Calculated properties

crystal & space group & system & method & remark & result \\
\hline
SrCu2O3 & Pmmn & -1% uniaxial strain along [001] & DFT-r2SCAN & - & calculated band-gap energy 0.00 eV \\
Ti4TaC5 & I4/m, tetragonal & - & DFT (LDA) & doubtful: it includes the strain energy of another functional's geometry & E_form -0.90 eV per atom \\